Computed values

Task: estimate the LDA result for neptunium cobalt germanide (NpCo2Ge2) (space group I4/mmm, #139).
Answer: net magnetic moment μ 0.78 Bohr magnetons per atom

Task: estimate the r2SCAN result for Ba3Pd2P4 (space group C2/m).
Answer: lowest optical phonon frequency at Γ (imaginary shown as negative) -122.0 cm-1

Q: What does PBEsol give for Fe14CoCd intermetallic (space group Cmmm, #65) (-1.2% biaxial strain in the (001) plane)?
A: The D(E) averaged from about 0.4 eV below to about 0.4 eV above EF is 0.910 states/eV per atom, the spin polarization near the Fermi level is 12.68 %, the maximum local spin moment is 2.367 μB and the average in-plane stress (σxx + σyy)/2 (tensile > 0) is -4.502 GPa.

Task: estimate the MACE-MPA-0 (machine-learned potential) result for calcium magnesium molybdenum oxide (Ca3MgMo4O16) (space group C2, #5).
Answer: atomic volume 12.9 Å^3/atom